Calculated properties

* Ti3ZnO [Cmcm], neutral Zn vacancy, 30-atom cell: BEEF-vdW density of states within about 0.4 eV of the Fermi level 0.814 states/eV per atom
* monoclinic Sn4Ge3Si5 [Pm], magnesium on the tin site (next to 2 Si and 2 Sn), 1 in 8: mBEEF (remark: doubtful: it includes the strain energy of another functional's geometry) substitution energy 0.55 eV
* trigonal UCu2As2 [P-3m1], neutral copper-site vacancy, 30-atom cell: r2SCAN density of states within about 0.4 eV of the Fermi level 0.640 states/eV per atom, spin polarisation near the Fermi level 62.47 %, net spin moment of the cell 11.21 μB, largest spin moment on one atom 2.052 μB
* Cu2GeSe3 [Cmc21], (100) surface, 5.8 Å film: SevenNet-0 (machine-learned potential) surface energy 0.17 J/m²
* rhombohedral In5Sn [R32], neutral tin-site vacancy, 24-atom cell, Sn-rich: MACE-MPA-0 (machine-learned potential) defect formation energy 0.27 eV
* ScFe4Si2 [P42/mnm], (001) surface, 3.7 Å film: HISS (remark: doubtful: it includes the strain energy of another functional's geometry) surface energy 1.44 J/m²
* orthorhombic La2Al4Sn3Si [Amm2]: HSE06 density of states within about 0.4 eV of the Fermi level 0.477 states/eV per atom, highest zone-centre vibration of the computed cell 351.3 cm⁻¹
* tetragonal Cs2Ga3 [I4/mmm], (101) facet, 11.6 Å film: BLYP (remark: doubtful: it includes the strain energy of another functional's geometry) surface energy -0.03 J/m²
* Hg2Zn3Se3Te2 [Cm], (010) surface, 8.5 Å film: HSE06 calculated band gap 1.97 eV
* TaNiGa [P-62m], (10-10) surface, 10.9 Å film: r2SCAN surface energy 2.71 J/m²
* tetragonal CsO4Br [I4_1/amd]: MACE-MPA-0 (machine-learned potential) energy of formation -0.62 eV per atom
* TiAgZnIn [P4mm]: PET-MAD-S 1.6 (machine-learned potential) elastic constant C44 50.58 GPa, Poisson's ratio (Hill average) 0.326, longitudinal speed of sound in a polycrystal 4.109 km/s, transverse speed of sound in a polycrystal 2.088 km/s, elastic Debye temperature 269.0 K
* Zr2TiRuN4 [P21/m], (010) surface, 4.8 Å film: HSE06 density of states within about 0.2 eV of the Fermi level 0.232 states/eV per atom
* AlB2-type MnB2, zinc on the manganese site, 1 in 8: SevenNet-l3i5 (machine-learned potential) substitution energy 2.09 eV
* rhombohedral MnCr2SnO6 [R3]: HSE06 calculated widest gap near the Fermi level 3.420 eV, calculated gap between filled and empty levels 3.420 eV, largest spin moment on one atom 4.344 μB
* Pd11In5 [P2/m], neutral Pd vacancy (site 2 of 7), 32-atom cell: HISS density of states within about 0.4 eV of the Fermi level 0.204 states/eV per atom
* CaCd2SbBr3 [P4/mmm]: mBEEF volume 31.2 Å³ per atom
* tetragonal CaTi2Ir2 [I4/mmm], (100) facet, 8.4 Å film: r2SCAN surface energy 1.73 J/m²
* kesterite-type Cu2ZnGeS4, niobium on the germanium site, 1 in 4: PBEsol+SOC net spin moment of the cell 0.936 μB, largest spin moment on one atom 0.632 μB, largest orbital moment on one atom, in size 0.033 μB
* tetragonal BaLa2O2 [I4/mmm], (100) facet, 8.3 Å film: AM05 calculated band gap 0.00 eV
* KLiZnO2 [C2/m], Fe substituting for Zn, 1 in 6: r2SCAN+rVV10 substitution energy 0.93 eV
* Nb2CoNi3 [P63/mmc], (10-10) surface, 4.1 Å film: r2SCAN (remark: doubtful) surface energy 2.41 J/m²
* monoclinic In5Al3Sb8 [Cm]: LDA calculated gap between filled and empty levels 0.044 eV
* tetragonal AgCd2GaSe4 [I-42m], (100) facet, 9.0 Å film: HISS (remark: doubtful: it includes the strain energy of another functional's geometry) surface energy 0.58 J/m²
* rhombohedral PtNi2Si3 [R3m], (11-20) facet, 5.6 Å film: r2SCAN (remark: doubtful: the cells may differ in a second way, such as a distortion that only some of them made, so their differences needn't come from the stated change) work function 4.93 eV
* cubic MgO2 [Pa-3], gold on the magnesium site, 1 in 16: r2SCAN net spin moment of the cell 1 μB, largest spin moment on one atom 0.479 μB
* monoclinic AgNCO [P2_1/m], antimony on the oxygen site, 1 in 8: optB88-vdW net spin moment of the cell 0.999 μB
* MgAl2SnO6 [R3]: PBEsol hole mass (harmonic mean over directions) 1.769 m_e, shear modulus (Hill average) 110.8 GPa, Young's modulus (Hill average) 279.2 GPa, elastic constant C11 374.2 GPa, elastic constant C12 144.8 GPa, elastic constant C13 100.7 GPa
* monoclinic MnAuO3 [P2_1/m], (100) facet, 8.9 Å film: HSE06 (remark: not the ground state) largest spin moment on one atom 3.647 μB
* orthorhombic BaMg2S3 [Immm], (010) facet, 12.9 Å film: optB86b-vdW electron affinity 3.05 eV
* tetragonal NbRuC [P4/nmm]: PET-OMat-S (machine-learned potential) shear modulus (Hill average) 125.1 GPa, Young's modulus (Hill average) 325.7 GPa, elastic constant C11 386.7 GPa, elastic constant C12 242.9 GPa, elastic constant C13 175.3 GPa, elastic constant C33 513.8 GPa
* trigonal TiV5S6 [P-31m]: LDA density of states within about 0.4 eV of the Fermi level 0.791 states/eV per atom